Calculated properties

Compound  System  Theory  Remark  Reaction energy per molecule (from the uncoated surface and the gas, negative if favourable) [eV]
Cu(111) (clean surface)  ordered monolayer of the amine C6H7N (R-NH2 → RNH2*, R = phenyl), grafting density 5.21 molecules/nm², 2 per simulation cell  BEEF-vdW on rev-vdW-DF2 geometries  not checked against measurements; not every molecule is bonded to the surface  -0.41